Computed values

At the r²SCAN+rVV10 level, the etch step *Sr + *OH + HF(g) + NH3(g) → *Sr-F + H2O(g) + NH3(g) (HF turning OH into H2O, with NH3 as the proton's relay, with its F going to Sr) on hydroxylated tetragonal SrTiO3(001), SrO-ended, with 3.3 OH that bridge two Sr and 3.3 lattice OH per nm² (A = 1.21 nm² per surface cell) (remark: the surface is metastable, as it has a lower form) shows a d_Sr-F (new bond, product) of 2.46 Å.